{"compound": "HfZrO4", "space_group": "Pc", "system": "Mg atom occupying a Hf lattice site complexed with an O vacancy defect, polar o-phase, (001) planes stacked Hf/Zr/Hf/Zr, q = -1, spin state S = 1/2, O site with a first shell of 2 Hf + 1 Zr at d_avg = 2.11 Å, local symmetry ~C1", "method": "PBEsol on HSE06 geometries", "net unpaired spin on all hafnium atoms combined [electrons]": 0.19, "net unpaired spin on all magnesium atoms combined [electrons]": 0.11, "net unpaired spin on all oxygen atoms combined [electrons]": 0.36, "net unpaired spin on all zirconium atoms combined [electrons]": 0.34}
{"compound": "F loss from WOF4* to give WOF3* and F* on the Si-terminated (112) facet of tetragonal-phase WSi2 already carrying 12.1 O adatoms per nm²", "system": "1.24 nm² surface supercell", "method": "RPBE//rev-vdW-DF2", "remark": "the barrier may be too high, as the path starts above the reactants' lowest state; the surface itself rearranges; the layer rearranges into a higher form than its reference, and a lower one may exist; may include a further rebuilding of the surface; DFT didn't follow the whole path; an earlier saddle may be higher; the clean surface's value is doubtful", "difference in gas-referenced transition-state energy between the covered and clean surfaces (covered − clean) [eV]": 1.09}